With r2SCAN meta-GGA, we obtain for YTi4N5 (space group R-3m) an atomic volume of 10 Å3/atom. Calculations on CaFeScO4 (space group P21/c, no. 14) with r²SCAN+U yield an atomic volume of 11 Å3/atom.